Calculated properties

r2SCAN meta-GGA predicts that the (100) face of monoclinic IrY2Ge in P2_1/m (10.7 Å film) has a density of states N(E) averaged over approximately EF ± 0.2 eV of 0.779 states/eV per atom.

r2SCAN meta-GGA predicts that the (100) face of tetragonal SnIr2SrSb in P4/nmm (6.6 Å film) has a density of states N(E) averaged over approximately EF ± 0.2 eV of 0.563 states/eV per atom.

HISS gives the (001) face of tetragonal Pt2Ru in I4/mmm (11.7 Å film) a density of states N(E) averaged over approximately EF ± 0.2 eV of 0.829 states/eV per atom.

HISS gives the (100) surface of Cu8P in I4/mmm (7.6 Å film) a density of states N(E) averaged over approximately EF ± 0.2 eV of 0.191 states/eV per atom.

r2SCAN+SOC gives the (010) face of monoclinic Sn2CuPdLa in P2_1/m (13.4 Å film) a density of states N(E) averaged over approximately EF ± 0.2 eV of 0.527 states/eV per atom.

r2SCAN meta-GGA gives the (10-10) face of rhombohedral Cu4BaAs2 in R-3m (4.8 Å film) a density of states N(E) averaged over approximately EF ± 0.2 eV of 0.578 states/eV per atom.

DFT-LDA predicts that tetragonal BiTi2Zr2Sb in I4mm has a density of states N(E) averaged over approximately EF ± 0.2 eV of 0.680 states/eV per atom.

HSE03 gives a (10-10) thin film of MnSc6As2 (about 12 Å thick (on the ordered crystal's own axes), with Ti for the outermost Sc) a density of states N(E) averaged over approximately EF ± 0.2 eV of 0.382 states/eV per atom, a spin polarization P close to the Fermi level of 7.82 % and a largest on-site spin moment of 3.309 μB.

HSEsol gives trigonal Al2CeGe2 in P-3m1 a density of states N(E) averaged over approximately EF ± 0.2 eV of 0.687 states/eV per atom, a spin polarization P close to the Fermi level of 66.38 % and a largest on-site spin moment of 1.017 μB.

r2SCAN meta-GGA gives the (100) face of tetragonal PtRuW2 in I4/mmm (3.9 Å film) a density of states N(E) averaged over approximately EF ± 0.2 eV of 0.751 states/eV per atom.

r2SCAN+SOC predicts that the (010) face of monoclinic Al3CuY2 in Cm (4.4 Å film) (remark: doubtful) has a density of states N(E) averaged over approximately EF ± 0.2 eV of 0.671 states/eV per atom.

r2SCAN meta-GGA gives the (100) face of tetragonal ZrMn2Ge2 in I4/mmm (7.5 Å film) a density of states N(E) averaged over approximately EF ± 0.2 eV of 0.533 states/eV per atom, a spin polarization P close to the Fermi level of -16.87 % and a largest on-site spin moment of 4.098 μB.

HISS predicts that the (10-10) face of hexagonal GaHf6P2 in P-62m (18.5 Å film) has a density of states N(E) averaged over approximately EF ± 0.2 eV of 0.404 states/eV per atom.

EV93 gives the (0001) surface of Mg2In3 in R-3m (12.2 Å film) a density of states N(E) averaged over approximately EF ± 0.2 eV of 0.568 states/eV per atom.

r2SCAN meta-GGA predicts that the (010) face of monoclinic Al2Cu4Ni in Cm (3.6 Å film) (remark: doubtful) has a density of states N(E) averaged over approximately EF ± 0.2 eV of 0.515 states/eV per atom.

r2SCAN meta-GGA gives the (101) surface of W2Co in I4/mcm (9.2 Å film) a density of states N(E) averaged over approximately EF ± 0.2 eV of 0.931 states/eV per atom.